Crystal; Symmetry; System; Method; Theoretical VBM–CBM gap [eV]
ZnNiY2 (110); #123; 12.1 Å slab; HISS; 0.00
Sc4AsTe3; I4/mmm; (100) surface, 14.2 Å film; r²SCAN+SOC; 0.00
TaGa2Al; -; (100) film, about 11 Å thick ({110} on the underlying tetragonal axes), with Sn for the outermost Al; HISS; 0.00
Cd2Na2RbCsO4; #5; -; GW (G0W0@r²SCAN); 2.84
Mg4CuGa; C2/c; (001) surface, 9.5 Å film; optB86b-vdW; 0.00
MgNb2Ir2; P4/mbm; (100) surface, 3.8 Å film; HSEsol; 0.00
MoW2Ta (110); #225; 9.0 Å slab; HSE03+SOC; 0.00
In2Ti3Se6 (010); #12; 5.3 Å slab; DFT-HSE06; 0.86
Hf3S5Te; #157; freestanding sheet, 1 monolayer; rVV10; 0.94
AlGaSrSe4 (100); #125; 7.7 Å slab; DFT (LDA); 2.34
TaNb3S10; P1; -; DFT-HSE06; 0.90
PtCaH4 (100); #71; 7.7 Å slab; GLLB-SC; 3.80
MnCa2Br6; #12; freestanding sheet, layer count 2; HSE12s; 5.27
PdZrMoSe6; Cm; -; rVV10; 0.00
LiHTe; #26; -; DFT (LDA); 1.60
Ti4AlSnC2; P-6m2; (11-20) surface, 7.7 Å film; DFT-HSE06; 0.00